Computed values

1. antipolar orthorhombic (Pbca) ZrO2 with Tm on 12.5% of the cation sites and compensating vacancies on 3.12% of the O sites, stress-free, one quasi-random Zr28Tm4O62 cell: r²SCAN+rVV10 Tm effective coordination number 6.6, d_mean(Tm), bond length 2.257 Å, Zr effective coordination number 6.6, d_mean(Zr), bond length 2.142 Å, O effective coordination number 3.4, d_mean(O), bond length 2.151 Å